Computed values

amorphous In-Ga oxide (In:Ga = 1:5), Ga atom (bonded to 4 O at 1.81 to 1.92 Å), defect-free, quenched sample 7 / r²SCAN with semicore states (remark: such values missed their lab check; a learned potential made the glass) / ⁷¹Ga quadrupole coupling constant (C_Q): 19.4 MHz
a-GaZnO (Ga:Zn = 5:1), Ga atom (bonded to 5 O; to 4 O without the defect; 2.90 Å from the defect) at interstitial H (charge -1; as a hydroxyl; nearest metals Zn at 2.2 Å, Ga at 2.6 Å, Ga at 2.7 Å, Ga at 2.8 Å and Ga at 2.9 Å) / LAK on r²SCAN geometries (remark: such values missed their lab check; a learned potential made the glass; metals trap two of the electrons; includes a lasting rearrangement of the glass; the sign means little, as η is near 1) / ⁷¹Ga quadrupole coupling constant (C_Q): 13.0 MHz
amorphous Ga2O3, Ga atom (bonded to 4 O; 3.43 Å from the defect) at an O vacancy holding one H (charge -1; as H on metal; the missing O was bonded to 3 Ga; nearest metals Ga at 1.4 Å, Ga at 1.7 Å, Ga at 2.1 Å, Ga at 3.1 Å and Ga at 3.5 Å) / HSE06 on r²SCAN geometries (remark: such values missed their lab check; a learned potential made the glass; metals trap two of the electrons) / ⁷¹Ga quadrupole coupling constant (C_Q): 10.0 MHz